Computed values

α-cristobalite SiO2(101) surface with 4.9 single silanol groups/nm², reaction Ta-O-H* + AlMe3 → Ta-O-AlMe2* + CH4 (next cycle's ligand exchange; following O-H* + TaCl5 → O-TaCl4* + HCl and then O-TaCl4* + H2O → O-TaCl3(OH)* + HCl and then O-TaCl3(OH)* + H2O → O-TaCl2(OH)2* + HCl and then O-TaCl2(OH)2* + H2O → O-TaCl(OH)3* + HCl and then O-TaCl(OH)3* + H2O → O-Ta(OH)4* + HCl; the grafted Ta is bonded to one O and one OH of the surface), calculated in a cell of 1.63 square nanometers by RPBE//r²SCAN+rVV10 (remark: not checked against measurements) => reactant adsorption energy (negative if bound) -0.49 eV, reaction energy from separated reactants to separated products -1.71 eV, ΔE from infinitely separated reactants to infinitely separated products for the best of the sites tested -2.16 eV, relative energy of the adsorbed product state before desorption (separated reactants = 0) -1.66 eV, volatile by-product desorption energy -0.05 eV
a free-standing (101) film of 5 cation layers cut from tetragonal (P42/nmc) HfO2, indexed on a 3.6 × 3.6 × 5.2 Å cell, with 5 H2O taken up on each face per 45 Å² cell by one-shot HSE06 on r²SCAN+rVV10 orbitals and geometries (remark: not checked against measurements; it may have no barrier to the lower form; some molecules are loosely bound and turn easily; sensitive to the arrangement of H; only metastable; the k-mesh can miss a band edge) => mean electron affinity χ of the two faces, referenced to the bulk conduction band minimum -0.01 eV